compound & symmetry & case & functional & result \\
\hline
trigonal Mg3Nb6O11 & P-3m1, no. 164 & at T = 300 K & r2SCAN & κ_lat (a axis) 19 W/m-K; lattice thermal conductivity along the b axis 19 W/m-K; lattice thermal conductivity κl in the c direction 16 W/m-K \\
Ba3(PSe4)(PO4) & P-1 & at 300 K & r2SCAN & κL 0.43 W/m-K; lattice thermal conductivity κl in the absence of isotopic disorder 0.43 W/m-K; lattice thermal conductivity κL for 100 nm grains 0.41 W/m-K; phonon thermal diffusivity Dph 0.29 mm²/s; constant-volume volumetric heat capacity ρc_v 1.48 MJ/(m³ K); heat-capacity-weighted anharmonic linewidth-to-frequency ratio in percent 5.9 \\
monoclinic CaLaFeTiO6 & Pc, no. 7 & at T = 300 K & r2SCAN+U & κL 3.6 W/m-K; lattice thermal conductivity κl in the absence of isotopic disorder 3.6 W/m-K; lattice thermal conductivity κL for 100 nm grains 2.7 W/m-K; phonon thermal diffusivity Dph 1.3 mm²/s; constant-volume volumetric heat capacity ρc_v 2.82 MJ/(m³ K); heat-capacity-weighted anharmonic linewidth-to-frequency ratio in percent 3.0 \\
orthorhombic Sr2InAlO5 & Cmc21, no. 36 & at T = 300 K & r2SCAN & κ_lat (a axis) 8.3 W/m-K; lattice thermal conductivity along the b axis 2.5 W/m-K; lattice thermal conductivity κl in the c direction 3.2 W/m-K \\
triclinic SrSi7P10 & P1, no. 1 & at T = 300 K & r2SCAN & κ_lat (a axis) 1.9 W/m-K; lattice thermal conductivity along the b axis 1.7 W/m-K; lattice thermal conductivity κl in the c direction 1.7 W/m-K \\
orthorhombic Zn2VN3 & Cmc21, no. 36 & at T = 300 K & r2SCAN & κL 28 W/m-K; lattice thermal conductivity κl in the absence of isotopic disorder 29 W/m-K; lattice thermal conductivity κL for 100 nm grains 9.2 W/m-K; phonon thermal diffusivity Dph 10 mm²/s; constant-volume volumetric heat capacity ρc_v 2.67 MJ/(m³ K); heat-capacity-weighted anharmonic linewidth-to-frequency ratio in percent 1.3 \\
monoclinic MgRuO4 & P21/c, no. 14 & at T = 300 K & r2SCAN & κ_lat (a axis) 6.7 W/m-K; lattice thermal conductivity along the b axis 9.2 W/m-K; lattice thermal conductivity κl in the c direction 12 W/m-K \\
CdGaON & Pca21 & at 300 K & r2SCAN & κL 14 W/m-K; lattice thermal conductivity κl in the absence of isotopic disorder 15 W/m-K; lattice thermal conductivity κL for 100 nm grains 6.9 W/m-K; phonon thermal diffusivity Dph 5.8 mm²/s; constant-volume volumetric heat capacity ρc_v 2.41 MJ/(m³ K); heat-capacity-weighted anharmonic linewidth-to-frequency ratio in percent 0.96 \\
orthorhombic CaMnSiO4 & Pnma, no. 62 & at T = 600 K & r2SCAN+U & κL 2.6 W/m-K; lattice thermal conductivity κl in the absence of isotopic disorder 2.7 W/m-K; lattice thermal conductivity κL for 100 nm grains 2.2 W/m-K; phonon thermal diffusivity Dph 0.90 mm²/s; constant-volume volumetric heat capacity ρc_v 2.92 MJ/(m³ K); heat-capacity-weighted anharmonic linewidth-to-frequency ratio in percent 5.2 \\
rhombohedral CaLaNS & R3m, no. 160 & at T = 300 K & r2SCAN & κ_lat (a axis) 5.4 W/m-K; lattice thermal conductivity along the b axis 5.4 W/m-K; lattice thermal conductivity κl in the c direction 4.7 W/m-K \\
Y3AlVS7 & P63 & at 300 K & r2SCAN & κL 2.2 W/m-K; lattice thermal conductivity κl in the absence of isotopic disorder 2.2 W/m-K; lattice thermal conductivity κL for 100 nm grains 1.5 W/m-K; phonon thermal diffusivity Dph 1.2 mm²/s; constant-volume volumetric heat capacity ρc_v 1.80 MJ/(m³ K); heat-capacity-weighted anharmonic linewidth-to-frequency ratio in percent 1.5 \\
tetragonal Sr4SnSe5 & I4, no. 79 & at T = 300 K & r2SCAN+rVV10 & κL 3.0 W/m-K; lattice thermal conductivity κl in the absence of isotopic disorder 3.0 W/m-K; lattice thermal conductivity κL for 100 nm grains 2.2 W/m-K; phonon thermal diffusivity Dph 2.2 mm²/s; constant-volume volumetric heat capacity ρc_v 1.34 MJ/(m³ K); heat-capacity-weighted anharmonic linewidth-to-frequency ratio in percent 3.0 \\
K2Sm2IrO7 & R-3c & at 300 K & r2SCAN & κ_lat (a axis) 2.4 W/m-K; lattice thermal conductivity along the b axis 2.4 W/m-K; lattice thermal conductivity κl in the c direction 3.5 W/m-K \\
orthorhombic YCuMnTe3 & Cmcm, no. 63 & at T = 300 K & r2SCAN+rVV10 & κ_lat (a axis) 3.0 W/m-K; lattice thermal conductivity along the b axis 0.58 W/m-K; lattice thermal conductivity κl in the c direction 1.5 W/m-K \\
tetragonal RbLiZn2O3 & P42/mnm, no. 136 & at T = 300 K & r2SCAN & κL 3.9 W/m-K; lattice thermal conductivity κl in the absence of isotopic disorder 3.9 W/m-K; lattice thermal conductivity κL for 100 nm grains 2.7 W/m-K; phonon thermal diffusivity Dph 1.5 mm²/s; constant-volume volumetric heat capacity ρc_v 2.60 MJ/(m³ K); heat-capacity-weighted anharmonic linewidth-to-frequency ratio in percent 2.4 \\
Cu2ZnSiSe4 & Pmn21 & at 300 K & r2SCAN & κ_lat (a axis) 5.0 W/m-K; lattice thermal conductivity along the b axis 4.3 W/m-K; lattice thermal conductivity κl in the c direction 5.4 W/m-K \\
Ba2GaBiO & P21/m & at 300 K & r2SCAN+rVV10 & κ_lat (a axis) 1.9 W/m-K; lattice thermal conductivity along the b axis 2.8 W/m-K; lattice thermal conductivity κl in the c direction 1.6 W/m-K \\
rhombohedral Sr7Hf(BO3)6 & R-3, no. 148 & at T = 300 K & r2SCAN & κL 1.1 W/m-K; lattice thermal conductivity κl in the absence of isotopic disorder 1.1 W/m-K; lattice thermal conductivity κL for 100 nm grains 0.99 W/m-K; phonon thermal diffusivity Dph 0.50 mm²/s; constant-volume volumetric heat capacity ρc_v 2.15 MJ/(m³ K); heat-capacity-weighted anharmonic linewidth-to-frequency ratio in percent 5.2 \\
monoclinic Na2ZnPt2O6 & C2/m, no. 12 & at T = 600 K & r2SCAN & κL 3.8 W/m-K; lattice thermal conductivity κl in the absence of isotopic disorder 3.8 W/m-K; lattice thermal conductivity κL for 100 nm grains 3.1 W/m-K; phonon thermal diffusivity Dph 1.2 mm²/s; constant-volume volumetric heat capacity ρc_v 3.22 MJ/(m³ K); heat-capacity-weighted anharmonic linewidth-to-frequency ratio in percent 4.7 \\
tetragonal InAsS4 & I-4, no. 82 & at T = 300 K & r2SCAN+rVV10 & κ_lat (a axis) 2.2 W/m-K; lattice thermal conductivity along the b axis 2.2 W/m-K; lattice thermal conductivity κl in the c direction 3.4 W/m-K \\
SrCaMgAsP & Cmc21 & at 300 K & r2SCAN+rVV10 & κ_lat (a axis) 4.6 W/m-K; lattice thermal conductivity along the b axis 2.7 W/m-K; lattice thermal conductivity κl in the c direction 2.9 W/m-K \\
monoclinic indium niobate (InNbO4) & P2/c, no. 13 & at T = 600 K & r2SCAN & κ_lat (a axis) 5.1 W/m-K; lattice thermal conductivity along the b axis 3.5 W/m-K; lattice thermal conductivity κl in the c direction 6.0 W/m-K \\
minrecordite (CaZn(CO3)2) & - & at T = 600 K & r2SCAN & κL 2.4 W/m-K; lattice thermal conductivity κl in the absence of isotopic disorder 2.4 W/m-K; lattice thermal conductivity κL for 100 nm grains 2.1 W/m-K; phonon thermal diffusivity Dph 0.73 mm²/s; constant-volume volumetric heat capacity ρc_v 3.21 MJ/(m³ K); heat-capacity-weighted anharmonic linewidth-to-frequency ratio in percent 6.0 \\
PdF3 & P321 & at 300 K & r2SCAN & κ_lat (a axis) 1.6 W/m-K; lattice thermal conductivity along the b axis 1.6 W/m-K; lattice thermal conductivity κl in the c direction 2.8 W/m-K \\